First-principles data

ZrN (zirconium mononitride) (Fm-3m), vacancy-mediated migration of Y, on the Zr sublattice, in a pair with one Zr vacancy by r2SCAN meta-GGA (remark: this method missed its lab check) => activation energy of diffusion at a fixed vacancy concentration 4.35 eV
CH3C(C)CH* → CH2C(C)CH* + H* step on the (101) face of Al/Cu-terminated θ-CuAl2 by harmonic transition-state theory on r²SCAN+rVV10//rev-vdW-DF2 (remark: the same calculation in rev-vdW-DF2 missed its lab check on barriers) => log10 of the forward rate constant in s⁻¹ (200 °C) -0.9, log10 of the forward rate constant in s⁻¹ (300 °C) 1.5, log10 of the forward rate constant in s⁻¹ (400 °C) 3.2, log10 of the backward rate constant in s⁻¹ (300 °C, per site at unit coverages) 4.5
H2O2-induced oxidation in water of the Cd–Se linkage in a Cd(OH)(H2O)2–SeH cluster representing CdSe, 3 more waters included explicitly, 1 mol dm⁻³ etchant, oxidation proceeds stepwise by ωB97M-V/C-PCM//B3LYP-D4 (remark: this method missed its lab check; probably too high, as this functional overestimates saddles with a long O-O bond; the metal has fewer neighbors than in many solids, so may react far more easily than its film; the metal may hold too few waters; ωB97M-V's barriers on metals are below measured ones) => Gibbs energy barrier at 25 °C (largest rise from the reactants or any minimum reached first) 125.5 kJ/mol, log10 of the Eyring rate per bond in s⁻¹ (25 °C, 1 mol/L of etchant) -9.2
AlSb:Si (F-43m, [Si] = 1.1×10²¹ cm⁻³, 6.25% of the Sb sublattice), neutral dopants in a periodic supercell, lattice constants fixed at the undoped r2SCAN+rVV10 values, without SOC by r2SCAN meta-GGA (remark: not checked against measurements) => Fermi level below the valence band edge 0.265 eV, Fermi level below the conduction band edge 1.690 eV
amorphous 2:1:3 indium-gallium-zinc oxide, In atom (neighbours O at 2.04, 2.15, 2.22 and 2.24 Å; H at 1.78 Å; nearest metal Ga at 3.07 Å; 1.78 Å from the defect) at an O vacancy holding one H (charge -1; as H on metal; the missing O was bonded to 2 In and 1 Ga; nearest metals In at 1.9 Å, Ga at 1.9 Å, In at 2.4 Å, Zn at 2.6 Å and Zn at 3.3 Å) by LAK ΔSCF on r²SCAN geometries (remark: not checked against measurements; a learned potential made the glass; it may ionize in a larger cell; metals trap two of the electrons, and in HSE06 such forms are almost never as stable as charge +1; without the cell's charged background, about 0.2 eV higher per unit of positive charge) => core-level In 3d binding-energy shift (relative to its element's mean in the defect-free film) -0.40 eV
an extra Ag atom in fluorosilicate glass (SiOF) with 7% F, charge -1, Fermi level at mid-gap, mean over cells' lowest sites by HSE06 on r²SCAN geometries (remark: not checked against measurements; the glass is a bond-switching model) => solution energy (against a free Ag atom) 2.74 eV
single adatom of Cu at a step of type A (square microfacet) on Hf(0001) by transition-state theory on RPBE with PBEsol's prefactor (remark: the same calculation in r2SCAN+rVV10 missed its lab check on barriers; the slab's magnetism may be an artefact; the prefactor is assumed, and may be tenfold off) => rate per path of descending the step by exchange (25 °C) 0.00010 s⁻¹, rate per path of descending the step by exchange (100 °C) 0.19 s⁻¹, rate per path of descending the step by exchange (250 °C) 1000 s⁻¹, rate per path of descending the step by exchange (400 °C) 120000 s⁻¹
HfZrO4 (HZO) (Pc), N-Si pair (N(O)–Si(Hf)), polar orthorhombic phase, Hf and Zr in alternate (001) planes, charge +3, at a 3-fold site of O, C1 symmetry, local vibrational mode: the 2nd highest of 2 by HSE06 at r²SCAN's lattice (remark: its lab check passed, but had no case like this) => harmonic wavenumber 864 cm-1
Al(CH3CH(CH2)CH3)3 adsorbed on Al/Sc-terminated Al3Sc(111) precovered with 6.9 Br per nm², cell cross-section 2.03 nm^2 by rev-vdW-DF2 => Al-C bond length within the adsorbate 1.99 Å, longest C-C bond length within the adsorbate 1.54 Å
amorphous 3:2:1 indium-gallium-zinc oxide, O atom (bonded to 2 In, 1 Ga and 1 Zn at 1.86 to 2.40 Å), pristine, quenched model 4 by r2SCAN meta-GGA (remark: such values missed their lab check; a learned potential made the glass) => quadrupole coupling C_Q of ¹⁷O 3.68 MHz, field-gradient asymmetry η 0.43
amorphous AlOF, ligand transfer F* + Zn(CH3)2 → CH3* + ZnF(CH3), which hands CH3 to a top Al atom (originally bonded to 4 F and 2 O), 1.39 nm² cell by RPBE//r²SCAN+rVV10 (remark: r2SCAN+rVV10 missed its lab check on barriers; a higher saddle may lie on the way; a lower path may exist; a more strongly bound state lies off this path; one site of one small amorphous model; the barrier may be largely the molecule's release from another site; the starting site has a lower form) => overall barrier (largest rise from any state to a later one, desorption included) 1.72 eV
amorphous Ga-Zn oxide (Ga:Zn = 5:1), O atom (bonded to 2 Ga and 1 Zn; 2.80 Å from the defect) at an O vacancy (charge +2; the missing O was bonded to 2 Ga and 1 Zn; nearest metals Ga at 1.6 Å, Ga at 2.4 Å, Zn at 2.8 Å, Ga at 3.4 Å and Ga at 3.6 Å) by r2SCAN meta-GGA (remark: not checked against measurements; a learned potential made the glass; without the cell's charged background, about 0.2 eV higher per unit of positive charge; with the core hole its sign may differ) => initial-state O 1s binding-energy shift (relative to its element's mean in the defect-free film) 0.10 eV, initial-state O 1s binding-energy shift (relative to the same atom without the defect) 0.14 eV
In-Ga-O in the amorphous phase (In:Ga at. ratio 1:2), Ga atom (bonded to 4 O at 1.81 to 1.86 Å), pristine, quenched model 7 by r2SCAN meta-GGA (remark: such values missed their lab check; a learned potential made the glass; the sign means little, as η is near 1) => quadrupole coupling C_Q of ⁷¹Ga -11.5 MHz, field-gradient asymmetry η 0.99
SiC (silicon carbide) (P6_3mc), decohesion at a (0001) layer of interstitial hydrogen atoms, 4H polytype, H coverage 6.1 nm⁻² (1 per 2 primitive cells of the plane), neutral cell, cleaved between atomic planes 1.89 Å apart, Si-terminated on one side and C-terminated on the other by r²SCAN+rVV10 on r²SCAN geometries (remark: not checked against measurements; may depend on the slab's thickness) => change in the rigid work of separation per H atom (from the pure crystal's) -4.33 eV
monoclinic HfO2 (P21/c), Zr on Hf's site next to interstitial O, charge +1, spin 1/2, about C1 symmetry, nucleus: Hf with 8 O at 2.06 to 2.58 Å, 2.58 Å from the atom with the most spin by PBEsol on HSE06 geometries (remark: this charge is never the stable one) => net spin on the atom (in its Voronoi cell) -0.003 electrons
amorphous In-Zn oxide (In:Zn = 2:1), O atom (bonded to 2 In and 2 Zn; to 1 In and 3 Zn without the defect; 3.07 Å from the defect) at interstitial H (charge -1; as a hydroxyl; nearest metals Zn at 2.5 Å, Zn at 2.7 Å, In at 2.7 Å, In at 3.0 Å and In at 3.0 Å) by LAK on r²SCAN geometries (remark: such values missed their lab check; a learned potential made the glass; the structure isn't a minimum in HSE06; it may ionize in a larger cell; metals trap two of the electrons, and in HSE06 such forms are almost never as stable as charge +1; includes a lasting rearrangement of the glass) => quadrupole coupling C_Q of ¹⁷O -1.85 MHz
AbC CbA-stacked antiparallel heterobilayer of CdCl2 (top) and HfSe2 (bottom), sites labeled bottom to top, uppercase for anions and lowercase for cations, strained to the same lattice parameter by r²SCAN+rVV10 (remark: not checked against measurements) => energy relative to AbC AcB stacking 64.76 meV per unit cell, interlayer spacing between the facing atomic planes 3.718 Å, electrostatic potential step (vacuum above minus below) 61.8 mV
AsH3 on an otherwise clean Ni(111) surface, adsorbed as the whole molecule, 1.20 per square nanometre by RPBE (remark: at best metastable, as a reacted form is lower in r2SCAN+rVV10) => shortest bond from adsorbate As to surface Ni 2.32 Å
Pca2_1 Hf0.5Zr0.5O2(111) ferroelectric capacitor with Ir(111) electrodes under short-circuit boundary conditions, 6 cation planes thick, ordered alloy, fcc Ir strained to fit the film, abrupt single-domain model, polarization counted from cubic fluorite, with 1/2 O removed and 1/2 N added for each outermost cation at its top interface, at the top electrode by PBEsol with a finer k-mesh on r²SCAN+rVV10 geometries (remark: the same calculation in r2SCAN+rVV10 missed its lab check; includes any change in the interface's bonding) => change in the electron barrier on polarization switching (pointing away from the electrode minus toward it) 0.22 eV
clean Cu(111) surface, Ta atom (in Cl4Ta; bonded to 4 Cl, and to 4 Cu of the surface) of the adsorbed product of the step TaCl5 → TaCl4* + Cl*, θ = 1.14 nm⁻² by RPBE ΔSCF on r²SCAN+rVV10 geometries (remark: not checked against measurements; the product may have lower forms; less sure for a transition metal in a compound) => core-level Ta 4f7/2 binding-energy shift (relative to Ta bonded to 5 Cl in gaseous TaCl5, after adding the adsorbate-free surface's work function) -4.53 eV
phosphorus on Al sites in the Al3Sc(111) / Ti-terminated TiN(111) coincidence interface, interfacial solute density of one atom per 0.87 nm², 1:4 surface cells in coincidence at 0°, TiN side strained by -3.4% and -3.4% by r2SCAN meta-GGA (remark: not checked against measurements; an idealized interface, with no sites tried inside the TiN; the conductor would break within itself first) => free-surface segregation energy from a substitutional site in bulk Al3Sc (negative if bound) (solute on the TiN fracture surface) -1.27 eV
MgO (magnesia), H interstitial defect, total spin moment of 1 μB in the 0 charge state and 0 μB in the -1 charge state by DD-r²SCAN (remark: one charge is never the lowest (negative U); such values missed their lab check) => relaxation energy (charge 0, from the geometry of charge -1) 2.01 eV, Huang Rhys factor (charge 0, from the geometry of charge -1) 30, effective phonon energy (charge 0, along the 0/-1 configuration coordinate) 63 meV, relaxation energy (charge -1, from the geometry of charge 0) 2.27 eV, Huang Rhys factor (charge -1, from the geometry of charge 0) 32, effective phonon energy (charge -1, along the 0/-1 configuration coordinate) 68 meV
α-aluminium oxide (R-3c), F-H pair (F(O)–H(i)), spin magnetic moments of 0 and 1 μB in charge states +2 and +1, respectively, metastable in charge state +2 by r2SCAN meta-GGA (remark: one charge is never the lowest (negative U); the pair isn't bound at some charges) => mass-weighted displacement ΔQ between the charge states (+2/+1) 2.32 amu^½ Å, largest displacement of an atom between the charge states (+2/+1) 0.99 Å
the gas-phase dissociation LaCl3(py)⁺ → LaCl3⁺ + pyridine, py: pyridine by ωB97M-V//ωB97X-D3(BJ) (remark: not checked against measurements) => dissociation energy at 0 K 2.10 eV
amorphous 5:1:6 indium-gallium-zinc oxide, O atom (neighbours In at 2.03 Å (which has 5 O), In at 2.08 Å (3 O), In at 2.09 Å (5 O); 2.55 Å from the defect) at an O vacancy (charge 0; the missing O was bonded to 3 In; nearest metals In at 1.5 Å, In at 2.2 Å, In at 2.6 Å, In at 3.5 Å and Zn at 3.5 Å), broadening = 1 eV, energy calibrated to expt. ZnO peak by r²SCAN with half a core hole (remark: not checked against measurements; a learned potential made the glass; includes a lasting rearrangement of the glass) => peak cross-section of the O K-edge absorption (1st of 4 peaks) 0.83 Mb, peak cross-section of the O K-edge absorption (2nd of 4 peaks) 0.76 Mb, peak cross-section of the O K-edge absorption (3rd of 4 peaks) 0.72 Mb, peak cross-section of the O K-edge absorption (4th of 4 peaks) 0.62 Mb
O interstitial near the amorphous HfO2/amorphous In3GaZn2O8 interface, interface 1, 5.1 Å into a-HfO2, charge +2: bonded to 3 Hf + 1 O, charge -2: bonded to 3 Hf, EF at VBM of a-In3GaZn2O8, against gas-phase O2 molecules by HSE06 hybrid DFT (remark: one site in one model; the defect moves or rebonds away from this site; not checked against measurements) => formation energy (charge +2) 1.31 eV, formation energy (charge 0) 0.75 eV, formation energy (charge -1) 2.11 eV
tetragonal strontium titanium oxide (I4/mcm), Al-vacancy pair (Al(Ti)–V(O)), charge +2, spin 1/2, on the O site with 4 Sr and 2 Ti at a mean 2.49 Å, about C1 symmetry, nucleus: O with 1 Al at 1.85 Å, 1 Ti at 1.93 Å and 3 Sr at 2.74 to 2.85 Å, 2.64 Å from the atom with the most spin, mean of 2 alike by HSE06 hybrid DFT (remark: some of the distortion may be the host's own) => isotropic ¹⁷O hyperfine coupling a -0.96 MHz, axial ¹⁷O hyperfine coupling b (A∥ = a + 2b) -2.52 MHz, quadrupole coupling eQVzz/h of ¹⁷O -1.66 MHz, field-gradient asymmetry η 0.55, net spin on the atom (in its Voronoi cell) 0.012 electrons, net p spin on the atom (in its PAW sphere) 0.012 electrons
hydroxylated bixbyite Y2O3(111) with 3.1×10¹⁴ cm⁻² bridging OH groups, reaction O-H* + AlMe3 → O-AlMe2* + CH4 (first ligand exchange), periodic surface cell, 1.94 nm² by RPBE//r²SCAN+rVV10 (remark: not checked against measurements) => adsorption energy before reaction (negative if bound) -1.23 eV, reaction energy (from the separated reactants to the separated products) -1.29 eV, reaction energy (from the separated reactants to the separated products, at the best site found) -2.00 eV, reaction energy (from the separated reactants to the adsorbed products, before desorption) -1.18 eV, desorption energy of the gaseous product -0.11 eV
one Ca atom on substrate-free monolayer 1H-WSe2 with a W-centred vacancy including three of its first-shell Se atoms (cut from the top face), saddle-point geometry for through-sheet diffusion by r²SCAN+rVV10 => height above the sheet's mid-plane -0.70 Å, Bader charge of Ca 1.38 e, Hirshfeld moment of Ca 0.00 μB, net spin moment 0.0 μB, shortest Ca-Se distance 2.71 Å, shortest Ca-W distance 3.17 Å
aqueous-phase Si–O bond breaking in the Si(OH)3-OB(OH)2 borosilicate-glass cluster model by two molecules of HF, 3 extra explicit H2O, [preassociated etchant] = 1 M, associative mechanism by PBE0-D3(BJ)/SMD//B3LYP-D4 (remark: this method missed its lab check; in ωB97M-V/SMD it lies below a neighboring minimum, so is no barrier from that side) => Gibbs energy of the second transition state relative to the separated reactants (H transfer, 25 °C) 32.6 kJ/mol
In at the bcc Mo Σ17 (530)[001] symmetric tilt grain boundary, 0.87 nm² per solute atom by r2SCAN meta-GGA (remark: not checked against measurements) => free-surface segregation energy from a substitutional site in bulk Mo (negative if bound) (solute at its most stable site on either fracture surface) -2.80 eV
zinc blende GaN co-doped with 25% Zn and 25% Sn on the cation sites, 0 GPa, Ga24Zn12Sn12N48 quasirandom supercell, single configuration by HSE06 on r²SCAN+rVV10 geometries (remark: not checked against measurements) => highest filled level relative to the wurtzite phase's (aligned at the anions) -0.11 eV, lowest empty level relative to the wurtzite phase's (aligned at the anions) -0.08 eV